Computed values

orthorhombic strontium chromium oxide (Sr2CrO3) in No. 44 by r²SCAN+U -> largest atomic moment 2.78 μB, magnetisation 0.00 T, lead of parallel spins over the best other order -232 meV per magnetic atom
tetragonal cerium osmium silicide (CeOsSi) in No. 129 by r²SCAN -> largest atomic moment 0.81 μB, magnetisation 0.00 T, size of the spin polarisation at Fermi level 0.0 %, lead of parallel spins over the best other order -2 meV per magnetic atom
double perovskite Ca2CrOsO6 by r²SCAN -> largest atomic moment 2.23 μB, magnetisation 0.00 T, lead of parallel spins over the best other order -177 meV per magnetic atom
orthorhombic cadmium manganese sulfide (CdMn3S4) in No. 65 by r²SCAN -> largest atomic moment 4.36 μB, magnetisation 0.00 T, lead of parallel spins over the best other order -66 meV per magnetic atom
monoclinic calcium nickel manganese oxide (Ca2Ni3Mn2O12) in No. 12 by r²SCAN+U -> largest atomic moment 2.52 μB, magnetisation 0.00 T, lead of parallel spins over the best other order -2 meV per magnetic atom
tetragonal Ta-Mn-Al compound Ta3Mn8Al5 in No. 139 by r²SCAN -> largest atomic moment 3.16 μB, magnetisation 1.06 T, size of the spin polarisation at Fermi level 20 %, lead of parallel spins over the best other order 90 meV per magnetic atom
monoclinic FeSbO4 (ferric antimonate) in No. 14 by r²SCAN+U -> largest atomic moment 4.03 μB, magnetisation 0.00 T, lead of parallel spins over the best other order -80 meV per magnetic atom
triclinic Ho2CuGe4O12 in No. 2 by r²SCAN (remark: 4f moments left out; the magnetic order is undecided) -> largest atomic moment 0.71 μB, magnetisation 0.05 T, lead of parallel spins over the best other order 0.0 meV per magnetic atom